First-principles data

Q: What does r²SCAN give for TiNbAs in Pmmn?
A: The average imaginary part of the interband relative permittivity (800–2500 nm) is 46.

Q: What does r2SCAN+U shifted to the HSE06 gap give for Mg3CoO4 in Cmmm?
A: The refractive index in the long-wavelength limit is 1.79, the high-frequency dielectric constant ε∞ is 3.19, the real refractive index (589 nm) is 1.81, the birefringence in the long-wavelength limit is 0.010, the birefringence at 589 nm is 0.012 and the Abbe's number is 49.

Q: What does r2SCAN+U give for CuCoO₃ in R3̄?
A: The formation energy per atom is -0.85 eV atom⁻¹.

Q: What does r2SCAN+rVV10 give for Ba₂ScAlS₅ in Cmc2₁?
A: The atomic volume is 24.8 Å³/atom.